DFT results

PET-OMat-S (machine-learned potential) predicts that U2N2Te (space group I4/mmm) (+5.4% shear strain between [100] and [001]) has a strain energy per atom of 4.948 meV/atom and a shear stress of 1.552 GPa. GGA-PBEsol gives Co3Al2 (space group P4/mmm) (+0.5% biaxial strain in the (001) plane) a strain energy per atom of 0.492 meV/atom and an average in-plane stress (tensile positive) of 0.958 GPa.